r2SCAN+rVV10 gives α-BrHfN (T/K = 600) a size of cubic forces relative to harmonic forces in per cent for classical thermal motion of 18, a percent of heat-carrying phonon scattering due to four-phonon processes of 23 and a coherence contribution to lattice thermal conductivity in percent of 3.
r2SCAN+U gives B2MnO6Sr2 (space group C2/m) (T/K = 600) a size of cubic forces relative to harmonic forces in per cent for classical thermal motion of 20, a percent of heat-carrying phonon scattering due to four-phonon processes of 18 and a coherence contribution to lattice thermal conductivity in percent of 29.
r2SCAN+U gives Fe2O5Rb4 (space group C2/c) (T/K = 300) a size of cubic forces relative to harmonic forces in per cent for classical thermal motion of 21, a percent of heat-carrying phonon scattering due to four-phonon processes of 18 and a coherence contribution to lattice thermal conductivity in percent of 36.
r2SCAN+U gives calcite-type BFeO3 (T/K = 300) a size of cubic forces relative to harmonic forces in per cent for classical thermal motion of 13, a percent of heat-carrying phonon scattering due to four-phonon processes of 4 and a coherence contribution to lattice thermal conductivity in percent of 2.
r2SCAN+rVV10 predicts that Ba3BiN (space group P6_3/mmc) (T/K = 300) has a size of cubic forces relative to harmonic forces in per cent for classical thermal motion of 17, a percent of heat-carrying phonon scattering due to four-phonon processes of 13 and a coherence contribution to lattice thermal conductivity in percent of 8.
r2SCAN meta-GGA gives Al2GeO6Sr (space group C2/c) (T/K = 300) a size of cubic forces relative to harmonic forces in per cent for classical thermal motion of 15, a percent of heat-carrying phonon scattering due to four-phonon processes of 13 and a coherence contribution to lattice thermal conductivity in percent of 18.
r2SCAN meta-GGA predicts that GaAlN2 (space group Pmc21) (at 300 K) has a size of cubic forces relative to harmonic forces in per cent for classical thermal motion of 13, a percent of heat-carrying phonon scattering due to four-phonon processes of 2 and a coherence contribution to lattice thermal conductivity in percent of 0.00.
r2SCAN+rVV10 gives Ba3S2Se (space group P-3m1) (T/K = 300) a size of cubic forces relative to harmonic forces in per cent for classical thermal motion of 20, a percent of heat-carrying phonon scattering due to four-phonon processes of 8 and a coherence contribution to lattice thermal conductivity in percent of 2.
r2SCAN meta-GGA gives NaO6Sr3Ta (space group R-3c) (T/K = 300) a size of cubic forces relative to harmonic forces in per cent for classical thermal motion of 17, a percent of heat-carrying phonon scattering due to four-phonon processes of 7 and a coherence contribution to lattice thermal conductivity in percent of 10.
r2SCAN meta-GGA gives BO4Sb (space group I4_1/amd) (T/K = 600) a size of cubic forces relative to harmonic forces in per cent for classical thermal motion of 15, a percent of heat-carrying phonon scattering due to four-phonon processes of 6 and a coherence contribution to lattice thermal conductivity in percent of 7.
r2SCAN meta-GGA gives CdO4Zn3 (space group Pmn2_1) (T/K = 300) a size of cubic forces relative to harmonic forces in per cent for classical thermal motion of 22, a percent of heat-carrying phonon scattering due to four-phonon processes of 11 and a coherence contribution to lattice thermal conductivity in percent of 2.
r2SCAN+U gives MgInVO4 (space group P4122) (at 300 K) a size of cubic forces relative to harmonic forces in per cent for classical thermal motion of 17, a percent of heat-carrying phonon scattering due to four-phonon processes of 3 and a coherence contribution to lattice thermal conductivity in percent of 3.
r2SCAN meta-GGA gives Sc2Se3 (space group R-3) (T/K = 300) a size of cubic forces relative to harmonic forces in per cent for classical thermal motion of 18, a percent of heat-carrying phonon scattering due to four-phonon processes of 4 and a coherence contribution to lattice thermal conductivity in percent of 4.
r2SCAN meta-GGA gives F6PdPt (space group R-3) (T/K = 600) a size of cubic forces relative to harmonic forces in per cent for classical thermal motion of 25, a percent of heat-carrying phonon scattering due to four-phonon processes of 21 and a coherence contribution to lattice thermal conductivity in percent of 9.
r2SCAN+rVV10 gives Sn4TeS3 (space group Pm) (at 300 K) a size of cubic forces relative to harmonic forces in per cent for classical thermal motion of 22, a percent of heat-carrying phonon scattering due to four-phonon processes of 14 and a coherence contribution to lattice thermal conductivity in percent of 9.
r2SCAN meta-GGA predicts that Rb2Li14Pb3O14 (space group Immm) (at 300 K) has a size of cubic forces relative to harmonic forces in per cent for classical thermal motion of 20, a percent of heat-carrying phonon scattering due to four-phonon processes of 14 and a coherence contribution to lattice thermal conductivity in percent of 24.
r2SCAN+rVV10 predicts that CaSr2Te3 (space group Immm) (T/K = 600) has a size of cubic forces relative to harmonic forces in per cent for classical thermal motion of 28, a percent of heat-carrying phonon scattering due to four-phonon processes of 19 and a coherence contribution to lattice thermal conductivity in percent of 7.
r2SCAN meta-GGA gives K2NaAlF6 (space group Fm-3m) (at 300 K) a size of cubic forces relative to harmonic forces in per cent for classical thermal motion of 19, a percent of heat-carrying phonon scattering due to four-phonon processes of 31 and a coherence contribution to lattice thermal conductivity in percent of 15.
r2SCAN+rVV10 predicts that VO(AsO4) (space group P21/c) (at 300 K) has a size of cubic forces relative to harmonic forces in per cent for classical thermal motion of 15, a percent of heat-carrying phonon scattering due to four-phonon processes of 10 and a coherence contribution to lattice thermal conductivity in percent of 6.
r2SCAN meta-GGA gives HInO2 (space group Pmn2_1) (T/K = 600) a size of cubic forces relative to harmonic forces in per cent for classical thermal motion of 27, a percent of heat-carrying phonon scattering due to four-phonon processes of 9 and a coherence contribution to lattice thermal conductivity in percent of 4.
r2SCAN meta-GGA gives Al2Ca2O5 (space group Fmmm) (T/K = 600) a size of cubic forces relative to harmonic forces in per cent for classical thermal motion of 20, a percent of heat-carrying phonon scattering due to four-phonon processes of 20 and a coherence contribution to lattice thermal conductivity in percent of 35.
r2SCAN+rVV10 gives HgSe2Zn (space group Pmn2_1) (T/K = 300) a size of cubic forces relative to harmonic forces in per cent for classical thermal motion of 24, a percent of heat-carrying phonon scattering due to four-phonon processes of 38 and a coherence contribution to lattice thermal conductivity in percent of 13.
r2SCAN meta-GGA gives NiCr2S4 (space group C2/m) (at 300 K) a size of cubic forces relative to harmonic forces in per cent for classical thermal motion of 17, a percent of heat-carrying phonon scattering due to four-phonon processes of 6 and a coherence contribution to lattice thermal conductivity in percent of 3.
r2SCAN meta-GGA predicts that K3Ca2RuO6 (space group C2/m) (at 600 K) has a size of cubic forces relative to harmonic forces in per cent for classical thermal motion of 25, a percent of heat-carrying phonon scattering due to four-phonon processes of 15 and a coherence contribution to lattice thermal conductivity in percent of 16.
r2SCAN meta-GGA gives Bi2BrO4Pr (space group P4/mmm) (T/K = 300) a size of cubic forces relative to harmonic forces in per cent for classical thermal motion of 16, a percent of heat-carrying phonon scattering due to four-phonon processes of 15 and a coherence contribution to lattice thermal conductivity in percent of 4.
r2SCAN meta-GGA gives AsRhTi (space group F-43m) (T/K = 300) a size of cubic forces relative to harmonic forces in per cent for classical thermal motion of 14, a percent of heat-carrying phonon scattering due to four-phonon processes of 4 and a coherence contribution to lattice thermal conductivity in percent of 1.
r2SCAN+rVV10 predicts that AsIn4P3 (space group Amm2) (T/K = 600) has a size of cubic forces relative to harmonic forces in per cent for classical thermal motion of 25, a percent of heat-carrying phonon scattering due to four-phonon processes of 40 and a coherence contribution to lattice thermal conductivity in percent of 1.
r2SCAN meta-GGA gives BiHoNi (space group F-43m) (T/K = 600) a size of cubic forces relative to harmonic forces in per cent for classical thermal motion of 21, a percent of heat-carrying phonon scattering due to four-phonon processes of 12 and a coherence contribution to lattice thermal conductivity in percent of 2.
r2SCAN+rVV10 predicts that Er6CoBr10 (space group P-1) (at 300 K) has a size of cubic forces relative to harmonic forces in per cent for classical thermal motion of 20, a percent of heat-carrying phonon scattering due to four-phonon processes of 10 and a coherence contribution to lattice thermal conductivity in percent of 10.
r2SCAN meta-GGA predicts that Ba2O6SnZr (space group Fm-3m) (T/K = 300) has a size of cubic forces relative to harmonic forces in per cent for classical thermal motion of 14, a percent of heat-carrying phonon scattering due to four-phonon processes of 12 and a coherence contribution to lattice thermal conductivity in percent of 5.
r2SCAN+U gives Mg2NiO4 (space group Imma) (T/K = 600) a size of cubic forces relative to harmonic forces in per cent for classical thermal motion of 20, a percent of heat-carrying phonon scattering due to four-phonon processes of 6 and a coherence contribution to lattice thermal conductivity in percent of 5.
r2SCAN meta-GGA gives AsPSnZn (space group R3m) (T/K = 300) a size of cubic forces relative to harmonic forces in per cent for classical thermal motion of 17, a percent of heat-carrying phonon scattering due to four-phonon processes of 15 and a coherence contribution to lattice thermal conductivity in percent of 0.00.